Computed values

Task: estimate the DFT-HSE06 result for Au6 Ge1 In2 Sn7 Sr4 [I4̄2m, no. 121] (remark: doubtful: the cell and its end members may not have kept one structure).
Answer: energy of mixing from Sr2InAu3Sn4 and Sr2InAu3Ge4 in the P-4m2 structure 10.16 meV/atom